According to PBEsol, RbCsCuBr4 (space group I-4m2) has an E_f of -1.2 eV/atom.
At the PBE+D3(BJ) level, ScTaSb2Cl2 (space group P2/m, #10) (at 6 GPa) shows a theoretical band gap of 0.0 eV.
According to SevenNet-0 (machine-learned potential), 51R-carborundum (biaxial ε_∥ = +2%, (0001) plane) has a total energy per atom referenced to zero strain of 12.08 meV/atom and an average of the two in-plane principal stresses (tension taken as positive) of 8.938 GPa.
According to PBEsol, ordered Sn0.5Ge0.5O2 (space group Cmmm, #65) has a bulk modulus K of 217 GPa.
At the PBE+D4 level, a two-dimensional structure of indium(II) sulfide shows an IP of 6.4 eV.
At the PBE level, fcc copper shows a DOS within ~0.2 eV of E_F of 0.309 states/eV per atom, a mean carrier speed at the Fermi energy of 10.76 10⁵ m/s, an isotropic shear modulus μ (Hill approximation) of 51.52 GPa, a Young's modulus E in the Hill approximation of 138.1 GPa, an elastic constant C11 of 181.7 GPa and an elastic constant C12 of 125.7 GPa. In experiments on it, the shear modulus is 48.3 GPa (fcc), the Young's modulus is 117 GPa (fcc), the C11 is 168.4 GPa (fcc) and the C12 is 121.4 GPa (fcc).
According to PBE, trirutile zinc tantalate (-2.4% uniaxial strain parallel to [110]) has a total energy per atom referenced to zero strain of 6.953 meV/atom and a uniaxial stress (+ tensile, − compressive) of -7.620 GPa.
At the PET-OMat-S (machine-learned potential) level, Al2PBi (space group P3m1, #156) (remark: without LO-TO splitting) shows a highest optical phonon frequency at Γ of 412 1/cm.